DFT (PBE) gives a (010) slab of AlBN₂ in Cm (film 4.0 angstroms in thickness) an electron affinity (EA) of 3.71 eV.